With PET-MAD-S 1.6 (machine-learned potential), we obtain for cubic TiKRbCl₆ (F-43m) a Debye temperature from elastic constants of 189.4 K.